Simulation summary

gaseous Te(OH)(OtBu) (name: (tert-butoxo)(hydroxo)tellurium) was studied in G0W0@ωB97X-D3(BJ)//ωB97X-D3(BJ) (remark: not checked against measurements), where its ionisation energy of occupied level 8, counted from the highest, degenerate levels grouped equals 13.3 eV, its ionisation energy of occupied level 9, counted from the highest, degenerate levels grouped equals 14.2 eV, its ionisation energy of occupied level 10, counted from the highest, degenerate levels grouped equals 15.3 eV, its ionisation energy of occupied level 11, counted from the highest, degenerate levels grouped equals 15.5 eV, its ionisation energy of occupied level 12, counted from the highest, degenerate levels grouped equals 15.6 eV and its ionisation energy of occupied level 13, counted from the highest, degenerate levels grouped equals 16.4 eV.

gaseous SbCl3(thf) (name: trichloro(tetrahydrofuran)antimony) was studied in G0W0@ωB97X-D3(BJ)//ωB97X-D3(BJ) (remark: not checked against measurements), where its ionisation energy of occupied level 8, counted from the highest, degenerate levels grouped equals 12.7 eV, its ionisation energy of occupied level 9, counted from the highest, degenerate levels grouped equals 13.0 eV, its ionisation energy of occupied level 10, counted from the highest, degenerate levels grouped equals 13.2 eV, its ionisation energy of occupied level 11, counted from the highest, degenerate levels grouped equals 13.5 eV, its ionisation energy of occupied level 12, counted from the highest, degenerate levels grouped equals 13.7 eV and its ionisation energy of occupied level 13, counted from the highest, degenerate levels grouped equals 14.7 eV.

Within G0W0@ωB97X-D3(BJ)//ωB97X-D3(BJ), gaseous SnMeCl3 (name: trichloro(methyl)tin) (remark: not checked against measurements) is found to have an ionisation energy of occupied level 8, counted from the highest, degenerate levels grouped of 23.5 eV, an ionisation energy of occupied level 9, counted from the highest, degenerate levels grouped of 24.8 eV and an ionisation energy of occupied level 10, counted from the highest, degenerate levels grouped of 25.7 eV.